| Crystal | System | Method | Remark | Result |
|---|---|---|---|---|
| Cu(CF2C(O)CHC(CF3)O) adsorbed on Al/Cu-terminated η2-CuAl(001) (axes b < c < a) | - | rev-vdW-DF2 | this method missed its lab check | formation energy referenced to solid Cu and gas-phase H₂O, CH₄, HF and H₂ 7.52 eV |
| atomic H adsorbed on Al-terminated θ-CuAl2(001) precovered with 10.9 H per nm² | 1.83 nm² cell | r²SCAN+rVV10//rev-vdW-DF2 | the same calculation in rev-vdW-DF2 missed its lab check on clean surfaces | formation energy referenced to gas-phase H₂ 0.22 eV |
| adsorbed SiH₂CH₃ on tetragonal WSi₂(112) (Si termination, 12.9 O/nm² preadsorbed) | 1.24 nm² cell | r²SCAN+rVV10//rev-vdW-DF2 | the same calculation in rev-vdW-DF2 missed its lab check on clean surfaces; the surface itself rearranges; may include a further rebuilding of the surface | formation energy E_f with respect to gaseous CH₄, SiH₄ and H₂ -0.02 eV |
| O vacancy near the interface of orthorhombic HfO₂(100) on amorphous Al₂O₃ | 4.2 Å into the amorphous Al2O3 from interface 1, at a site bonded to 3 Al, Fermi level at the VBM of orthorhombic HfO2, against O2 molecules | DFT-r2SCAN | one site in one model; not converged with the cell's size; a lower structure may be missing; not checked against measurements | defect formation energy E_f for q = +2 0.78 eV |
| AlH(CH₃)* on Al/Ni-terminated NiAl(110) precovered with 5.3 CH₃/nm² | 0.94 nm² cell | rev-vdW-DF2 | this method missed its lab check on clean surfaces | ΔE_form with Al(s) and CH₄(g) as reference states -0.55 eV; E_ads − E_ads(clean surface), positive if weaker -0.06 eV |
| C_Si defect near the SiO₂/4H-SiC interface, polar-face model 3 | 4.7 Å into the amorphous SiO2 from interface 1, the Si face, (0001), of 4H-SiC against SiO2, at a site bonded to 4 O, Fermi level at the VBM of 4H-SiC, against graphite and Si | DFT-r2SCAN | one site in one model; not checked against measurements | defect formation energy E_f for q = 0 7.89 eV |
| CH₂OH(ad) on a Rh(211) slab preloaded with 1.7 acac ligands per nm² | 1.78 nm² cell, acac: acetylacetonate | rev-vdW-DF2 | this method missed its lab check on clean surfaces | formation energy E_f with respect to gaseous CH₄, H₂O and H₂ 0.59 eV |
| (O₂)_i in a-InGaO (In:Ga = 3:1) | mean over sites beside voids, Fermi level at the conduction band minimum, against O2 gas | HISS | a learned potential made the glass; not checked against measurements, and a related check on crystals missed; without dispersion | E^f (q = 0) 1.43 eV; E^f (q = -1) 0.31 eV; E^f (q = -2) -0.26 eV |
| a Ge vacancy near the interface of Al2O3 on Ge(001) | 0.6 Å into the Ge from interface 1, the upper (001) face of Ge against Al2O3, at a site bonded to 2 Ge + 2 O, Fermi level at the VBM of Ge, against Ge | DFT-r2SCAN | one site in one model; includes a wider rearrangement of the stack; its rebonding leaves an atom further out short of a bond; not converged with the cell's size; not checked against measurements | defect formation energy E_f for q = 0 1.85 eV |
| interstitial F in amorphous Ga-Zn oxide (Ga:Zn = 1:1) | at a site where it rests at charge -1 as a fluoride ion, with F bonded to Ga at 1.88 Å, Zn at 2.14 Å, Fermi level at the conduction band minimum, against ½F2 | DD-PBE0 | a learned potential made the glass; not checked against measurements; one site in one model | E^f (q = -1) -4.16 eV |
| interstitial O near the interface of HfO2 on Si(001) | 0.5 Å into the amorphous HfO2 from interface 1, the upper (001) face of Si against HfO2, bonded to 1 Hf + 2 Si at charge 0, bonded to 1 Hf + 1 Si at charge -2, Fermi level at the VBM of Si, against O2 molecules | DFT-HSE06 | one site in one model; its rebonding leaves an atom further out short of a bond; not converged with the cell's size; not checked against measurements | defect formation energy E_f for q = -1 -0.39 eV |
| V_O near the interface of amorphous Al₂O₃ deposited on monolayer MoS₂ | 2.8 Å into the amorphous Al2O3 from interface 2, at a site bonded to 3 Al, Fermi level at the VBM of monolayer MoS2, against O2 molecules | HSE06+D3(BJ) | one site in one model; a nearby site is lower; a lower state of another sort isn't counted; a lower structure may be missing; not checked against measurements | defect formation energy E_f for q = +2 1.52 eV |
| SiH₃SiH₂ adsorbed on the Si/Ti-terminated Ti₅Si₃(0001) surface | - | rev-vdW-DF2 | this method missed its lab check; the program warned about an electronic state | formation energy referenced to gas-phase SiH₄ and H₂ -2.50 eV |
| tungsten on the gallium site near the interface of a-Al₂O₃ on a-InGaZnO₄ | 0.6 Å into the amorphous InGaZnO4 from interface 2, at a site bonded to 5 O, Fermi level at the VBM of amorphous InGaZnO4, against bcc W and α-Ga | DFT-HSE06 | one site in one model; an unsure charge correction; a hybrid's energy for a metal is a doubtful reference; not checked against measurements | defect formation energy E_f for q = +2 -5.07 eV |
| Hf(NH₂)I₃ adsorbed on the Hf/N-terminated HfN(100) surface | - | rev-vdW-DF2 | this method missed its lab check | ΔE_form (ref. Hf(s), HI(g), NH₃(g), H₂(g)) -9.13 eV |
| cyclo[C(CH₃)(SiH₂)CHCHCHCH] on ZrSi₂(021) with Si termination (cell axes ordered c < a < b) | - | r²SCAN+rVV10//rev-vdW-DF2 | the same calculation in rev-vdW-DF2 missed its lab check | formation energy E_f with respect to gaseous CH₄, SiH₄ and H₂ 5.64 eV |